Simulation summary

1. HfZrO4 (#4), Si interstitial (Si(i)), ordered alloy: DD-RSH-CAM nearest-neighbor Si-O distance (charge state +4) 1.75 Å, nearest-neighbor Si-O distance (charge state +2) 1.70 Å, nearest-neighbor Si-O distance (charge state +1) 1.66 Å, nearest-neighbor Si-O distance (charge state 0) 1.68 Å, nearest-neighbor Si-O distance (charge state -2) 1.74 Å, nearest-neighbor Si-Zr distance (charge state -4) 2.41 Å
2. monoclinic ZrO2 (#14), Si substituting for Zr (Si(Zr)): HSE06 (remark: this charge state isn't settled) nearest-neighbor Si-O distance (charge state -1) 1.66 Å, Si displacement from the ideal lattice site, charge state -1 0.64 Å, nearest-neighbor Si-O distance (charge state -2) 1.76 Å, Si displacement from the ideal lattice site, charge state -2 0.51 Å